| compound | space group | system | method | net magnetization [μ_B/atom] |
|---|---|---|---|---|
| MoCoSi | F-43m | (110) surface, 3.9 Å film | PBEsol | 0.10 |